Computed values

Within r2SCAN+U, Mn$_2$Fe$_3$SnP$_6$O$_{24}$ [P1, triclinic] is found to have an electrons per atom (filled shells, Mn 3d) of 5.0, a band centre from the Fermi level (filled shells, Mn 3d) of -2.96 eV, an electrons per atom (filled shells, Fe 3d) of 5.6, a band centre from the Fermi level (filled shells, Fe 3d) of -6.11 eV, an electrons per atom (filled shells, Sn 5s) of 0.6 and a band centre from the Fermi level (filled shells, Sn 5s) of -9.07 eV.
ZnAuLaAs$_2$ [P3m1, trigonal] was studied in r2SCAN meta-GGA (remark: elastically unstable), where its elastic constant (C11) equals 130 GPa, its elastic constant (C12) equals 44.5 GPa, its elastic constant (C13) equals 31.8 GPa, its elastic constant (C33) equals 120 GPa, its elastic constant (C44) equals -11.4 GPa and its elastic constant (C14) equals 0.9 GPa.
CuAg$_3$Cl$_8$ [C2/m, monoclinic] was studied in r2SCAN+U+rVV10, where its field gradient Vzz (Cu) equals -13.1 ×10²¹ V/m², its field gradient's asymmetry (Cu) equals 0.02, its quadrupole coupling size (Cu) equals 69.5 MHz and its highest NQR line (Cu) equals 34.7 MHz.
SrSnBr4 [P2/m] was studied in r2SCAN+rVV10, where its nearest neighbours (Sn–Br) equals 2.99 Å and its nearest neighbours (Sr–Br) equals 3.04 Å.
SrAu6Si [R-3m] was studied in r2SCAN meta-GGA, where its formation energy equals -0.32 eV per atom.
Within r2SCAN meta-GGA, the 193Ir Mössbauer spectrum of IrZr$_2$Ge [P2$_1$/m, monoclinic] is found to have an isomer shift against Ir metal (Ir) of 2.11 mm/s.
Al$_9$Y$_2$La [R$\bar{3}$m, rhombohedral] was studied in r2SCAN meta-GGA, where its mean Bader charge (La) equals 1.19 e, its mean Bader charge (Y) equals 1.40 e and its mean Bader charge (Al) equals -0.44 e.
CuRhRuTa [F$\bar{4}$3m, cubic] was studied in r2SCAN meta-GGA, where its reflectance (450 nm) equals 57 %, its reflectance (550 nm) equals 52 %, its reflectance (633 nm) equals 50 % and its reflectance (650 nm) equals 53 %.
Within r2SCAN meta-GGA, W$_2$C [P$\bar{3}$1m, trigonal] is found to have a mean Bader basin volume (W) of 14.2 Å³ and a mean Bader basin volume (C) of 9.1 Å³.
Within r2SCAN meta-GGA, ordered PdSn$_{0.25}$Si$_{0.75}$ [Pm, monoclinic] is found to have an absorption of a small sphere in water (400 to 700 nm) of 14 μm²/μm³ and an absorption of a small sphere in water (700 to 1350 nm) of 6.7 μm²/μm³.
Within r2SCAN+SOC, SnK$_2$Te$_3$O$_{12}$ [R$\bar{3}$m, rhombohedral] is found to have a valence spin splitting of 0.00 meV, a valence spin splitting coefficient α of 0.00 eV Å, a conduction spin splitting of 0.00 meV and a conduction spin splitting coefficient α of 0.00 eV Å.
Within HSE06 hybrid DFT, RbLiGd2S4 [Cmcm] is found to have a calculated least direct gap of 2.87 eV.
Within r2SCAN meta-GGA, Co$_2$Sc$_3$Si$_4$ [C2/m, monoclinic] is found to have a volume of 15.3 Å³ per atom.
Within r2SCAN meta-GGA, Ni$_8$Ti [I4/mmm, tetragonal] is found to have a magnetisation of 0.41 T and a spin polarisation at Fermi level of -63 %.
SnGeS4 [C2/m] was studied in r2SCAN+rVV10, where its elastic constant (C46) equals -18.6 GPa.
Within r2SCAN meta-GGA, Pd$_3$RhBa$_6$ [P2$_1$/c, monoclinic] is found to have a plasma frequency of 1.85 eV, a rms Fermi velocity of 2.82 ×10⁵ m/s, a resistivity times mean free path of 43.5 ×10⁻¹⁶ Ω m², a lowest plasma frequency of 1.49 eV, a highest plasma frequency of 2.11 eV and a resistivity times mean free path along best axis of 34.9 ×10⁻¹⁶ Ω m².